K₂Fe₂O(BO₃)₂ [P321] | r2SCAN+U | lowest optical phonon frequency at Γ: 38 cm⁻¹
Gd₄Al₄O₁₁ [Pm] | r2SCAN+rVV10 | lowest optical phonon frequency at Γ: 88 cm⁻¹